{"compound": "Ca-Pb-Ag-Bi compound Ca3PbAg4Bi4", "space_group": "Cm", "method": "HSE", "remark": "doubtful: it includes the strain energy of another functional's geometry", "enthalpy of mixing ΔH_mix from the P63mc end members CaAgBi and PbAgBi [meV/atom]": 9.891}